Simulation summary

HSE predicts that pseudowollastonite-type BaGeO3 [C2/c] has an energy release (−ΔE) on reactive uptake of CO2 of 1.32 eV per molecule.